## amorphous InGaZnO_x (In/Ga/Zn molar ratio 1/4/1), 12 O atoms (those within 4 Å of the defect) at interstitial H (charge -1; as H on metal; nearest metals Zn at 1.7 Å, Zn at 1.7 Å, Ga at 2.6 Å, Ga at 3.1 Å and In at 3.3 Å)
r2SCAN meta-GGA results
remark: not checked against measurements; a learned potential made the glass; usually not the lowest form at this charge; without the cell's charged background, about 0.2 eV higher per unit of positive charge
mean initial-state O 1s binding-energy shift (relative to the same atoms without the defect): -0.10 eV

## BN (boron nitride) in F$\bar{4}$3m, $\mathrm{Si_{B}}$–$\mathrm{Si_{B}}$ complex, charge +1, spin 1/2, about C2v symmetry, nucleus: Si with 4 N at 1.70 to 1.73 Å, part of the defect and with the most spin, mean of 2 alike
PBEsol on HSE06 geometries results
net spin on the atom (in its Voronoi cell): 0.187 electrons

## all-amorphous Al$_2$O$_3$-on-InGaZnO$_4$ stack, added F atom (bonded to 2 Al at 1.89 to 1.91 Å with an angle of 135°; 0.7 Å into the amorphous Al2O3 from the interface) at an O vacancy with added F (charge +1; 0.7 Å into the amorphous Al2O3 from the interface) in a stack
PBEsol ΔSCF on HSE06 geometries results
remark: atoms' shifts narrowly missed their lab check; one small model of the interface; includes a wider rearrangement of the stack
core-level F 1s binding energy (on a scale that puts the mean O 1s line of the amorphous Al2O3 at 531 eV, calibrated to one measured line of each element): 685.79 eV

## cubic indium oxide, $\mathrm{Se_{O}}$, charge +1, spin 1/2, about C1 symmetry, nucleus: In with 5 O at 2.09 to 2.24 Å and 1 Se at 2.90 Å, 2.9 Å from the atom with the most spin
r2SCAN on HSE06 geometries results
remark: this charge is never the stable one
net spin on the atom (in its Voronoi cell): 0.031 electrons

## bare (111)-oriented aluminum surface, surface Al atom (bonded to 9 Al, and to Al of the adsorbate; level with the adsorbate-free surface's top heavy atom; one of 3 alike) beside the adsorbed product of the step AlMe2* → AlMe* + Me* (earlier: AlMe3 monomer dissociates at its bond to Me), coverage 0.91 per nm²
RPBE ΔSCF on r2SCAN+rVV10 geometries results
remark: its lab check passed, but had no case like this; the product may have lower forms
core-level Al 2p3/2 binding energy (from the Fermi level, calibrated to one measured line): 72.48 eV
core-level Al 2p3/2 binding-energy shift (relative to the substrate's own line): -0.17 eV

## InAlP2 (P-4m2) with Be on 12.5% of the In sites (1.4×10²¹ cm⁻³), ordered alloy, periodic array of neutral dopants, at the undoped r2SCAN lattice, no spin-orbit coupling
r2SCAN meta-GGA results
remark: not checked against measurements
computed band gap of the undoped host: 1.919 eV

## CoCl$_2$* + SiCl$_3$* → CoCl* + SiCl$_4$* on CoSi$_2$(110) (Co/Si termination)
optB88-vdW//rev-vdW-DF2 results
remark: this method puts whole depositions too far uphill
reaction energy (each species adsorbed separately): 0.20 eV

## reaction of the F⁻ anion with GeH$_2$(SiH$_3$)–OH (model compound for SiGe) that cleaves the Ge–O linkage in water, 3 further explicit waters, etchant at 1 mol/L, associative path
r2SCAN-D4/SMD//B3LYP-D4 results
remark: this method missed its lab check; rough, as its top isn't a saddle
log10 of the Eyring rate per bond in s⁻¹ (25 °C, 1 mol/L of etchant): -1.4

## the reaction CHCHCCHCO* → CHCHCCH* + CO* on Ir(100)
optB88-vdW//rev-vdW-DF2 results
remark: the same calculation in rev-vdW-DF2 missed its lab check
activation barrier from the adsorbed reactant: 0.36 eV

## rearranged form of bare monoclinic HfO2(001), then modified (O replaced by 2 Cl: 2.8 per nm²), recoil ejection of Hf from the surface, kick along the outward normal to the Hf atom, which has 4 Hf-O and 2 Hf-Cl bonds to the surface and lies 3.39 Å below the highest atom, 1.06 nm² cell at 0 K
HSE06 on r2SCAN geometries results
remark: not checked against measurements
frozen-atom removal energy (to take neutral Hf far away with every atom frozen): 23.94 eV

## the reaction Rh(cyclo[CCH2CH2CHCHCH2CH2CH])* → Rh* + cyclo[CCH2CH2CHCHCH2CH2CH]* on Rh(100)
RPBE//rev-vdW-DF2 results
remark: this method puts whole depositions too far uphill
reaction energy (each species adsorbed separately): 0.47 eV

## bare β-Ga2O3(010), ordered monolayer of the sulfonic acid C6H6O3S (R-SO3H → RSO3* + H*, R = phenyl, H* on a surface anion), 4.37 molecules per nm², 3 per cell
rev-vdW-DF2 results
remark: this kind of calculation missed its lab check; such changes were mostly too negative
change in work function on coating (the step in the vacuum level, with no band bending): -1.80 eV